LAK ΔSCF on r²SCAN geometries gives an O atom (of a hydroxyl; neighbours Zn at 1.95 Å (which has 4 O), Zn at 2.24 Å (5 O), In at 2.25 Å (6 O); H at 0.967 Å; 0.97 Å from the defect) at interstitial H (charge -1; as a hydroxyl; nearest metals Zn at 2.4 Å, Zn at 2.4 Å, In at 2.5 Å, Ga at 2.6 Å and In at 2.6 Å) in amorphous phase of InGaZnO4 (270 K/ps quench) (remark: a learned potential made the glass; metals trap two of the electrons, and in HSE06 such forms are almost never as stable as charge +1; without the cell's charged background, about 0.2 eV higher per unit of positive charge) a XPS chemical shift ΔEb of the O 1s level relative to its mean in the defect-free film of 1.07 eV.
PBEsol ΔSCF on r²SCAN+rVV10 geometries predicts that an O atom (bonded to P, and to Si of the surface) of intact adsorbed BuPO3H2 on dehydrated amorphous SiO2 with strained, exposed Si sites and 1.4 free OH/nm² (areal coverage of 0.69 per square nanometer) (remark: not checked against measurements; one small patch, and a learned potential made the glass; the surface is metastable, as it has a lower form; at best metastable, as a reacted form is lower) has a core-level O 1s binding-energy shift (relative to O bonded to P in gaseous BuPO3H2) of 2.23 eV.
HSE06 ΔSCF on r²SCAN geometries predicts that Si on Ga's site next to interstitial O in β-Ga2O3 (C2/m) (charge +1, on the Ga site with 4 O at 1.84 to 1.87 Å and the O site with 3 Ga at 1.84 to 1.94 Å, atom: O with 1 O at 1.44 Å and 1 Si at 1.65 Å, part of the defect) (remark: such values missed their lab check) has a ΔEB(O 1s) relative to the perfect-crystal O site average of 2.64 eV.
r²SCAN ΔSCF on HSE06 geometries predicts that an O atom (bonded to 2 Si at 1.62 to 1.68 Å with an angle of 118°; 3.7 Å from the defect's centre; 0.5 Å into the Si from the interface) at a Si dangling bond (backed by three Si, a centre of the Pb family) with added F (charge 0; 0.5 Å into the Si from the interface) in a stack of SiO2 on Si(001) (model 3) (remark: atoms' shifts narrowly missed their lab check; one small model of the interface; includes this model's interface dipole) has an O 1s chemical shift from the average binding energy in the bulk-like region of the amorphous SiO2 in the absence of the defect of -1.60 eV.